With HSE06, we obtain for the Li–N complex (LiMg–NO) in magnesium oxide (charge +3, spin 1/2, about Cs symmetry, nucleus: Mg with 6 O at 2.03 to 2.42 Å, 3.23 Å from the atom with the most spin, mean of 2 alike) (remark: the isotropic part lacks core polarization) an isotropic part of the ²⁵Mg hyperfine tensor of -0.26 MHz and an axial component b of the ²⁵Mg hyperfine tensor (A∥ = A_iso + 2b) of -0.17 MHz.

Calculations on Cd on Ga's site next to Mg on Ga's site in wurtzite GaN (P63mc) (charge -1, spin 1/2, about Cs symmetry, nucleus: Mg with 4 N at 2.02 to 2.05 Å, part of the defect, 2.05 Å from the atom with the most spin) with HSE06 (remark: the isotropic part lacks core polarization) yield an isotropic part of the ²⁵Mg hyperfine tensor of 3.78 MHz and an axial component b of the ²⁵Mg hyperfine tensor (A∥ = A_iso + 2b) of -0.58 MHz.

With PBEsol on HSE06 geometries, we obtain for the Mg–H complex (Mg_C–H_i) in diamond (carbon) (charge +1, spin 1, about C3v symmetry, nucleus: Mg with 1 H at 1.58 Å and 10 C at 1.82 to 2.59 Å, part of the defect, 1.82 Å from the atom with the most spin) (remark: the isotropic part lacks core polarization) an isotropic part of the ²⁵Mg hyperfine tensor of 6.52 MHz and an axial component b of the ²⁵Mg hyperfine tensor (A∥ = A_iso + 2b) of 2.84 MHz.

With r2SCAN on HSE06 geometries, we obtain for Mg on Ga's site next to O on P's site in zinc-blende GaP (F-43m) (charge -1, spin 1/2, about Cs symmetry, nucleus: Mg with 1 O at 2.00 Å and 3 P at 2.53 to 2.54 Å, part of the defect, 3.41 Å from the atom with the most spin) (remark: the isotropic part lacks core polarization) an isotropic part of the ²⁵Mg hyperfine tensor of -1.50 MHz and an axial component b of the ²⁵Mg hyperfine tensor (A∥ = A_iso + 2b) of -0.37 MHz.

Calculations on the Mg–Si complex (MgAl–SiAl) in sapphire (alumina) (charge -1, spin 1/2, about C1 symmetry, nucleus: Mg with 6 O at 1.94 to 2.09 Å, part of the defect, 3.11 Å from the atom with the most spin) with HSE06 (remark: this charge is never the stable one; the isotropic part lacks core polarization) yield an isotropic part of the ²⁵Mg hyperfine tensor of -0.27 MHz and an axial component b of the ²⁵Mg hyperfine tensor (A∥ = A_iso + 2b) of -0.09 MHz.

Calculations on Ge on Al's site next to Mg on Al's site in wurtzite AlN (P63mc) (charge -1, spin 1/2, about C1 symmetry, nucleus: Mg with 4 N at 2.02 to 2.06 Å, part of the defect, 3.24 Å from the atom with the most spin) with HSE06 (remark: this charge is never the stable one; the isotropic part lacks core polarization) yield an isotropic part of the ²⁵Mg hyperfine tensor of 0.00 MHz and an axial component b of the ²⁵Mg hyperfine tensor (A∥ = A_iso + 2b) of -0.06 MHz.

Calculations on Mg on Hf's site next to Ta on Hf's site in monoclinic HfO2 (P21/c) (charge 0, spin 1/2, about C1 symmetry, nucleus: Mg with 6 O at 2.01 to 2.25 Å, part of the defect, 2.16 Å from the atom with the most spin) with DD-PBE0 on HSE06 geometries (remark: this charge is never the stable one; the isotropic part lacks core polarization) yield an isotropic part of the ²⁵Mg hyperfine tensor of 2.02 MHz and an axial component b of the ²⁵Mg hyperfine tensor (A∥ = A_iso + 2b) of -0.25 MHz.

With r2SCAN on HSE06 geometries, we obtain for the Cl–Mg complex (ClO–MgZr) in monoclinic zirconia (charge -2, spin 1/2, on the O site with 3 Zr at a mean 2.09 Å, about C1 symmetry, nucleus: Mg with 5 O at 1.97 to 2.25 Å and 1 Cl at 2.35 Å, part of the defect, 4.63 Å from the atom with the most spin) (remark: the isotropic part lacks core polarization) an isotropic part of the ²⁵Mg hyperfine tensor of 0.03 MHz and an axial component b of the ²⁵Mg hyperfine tensor (A∥ = A_iso + 2b) of -0.02 MHz.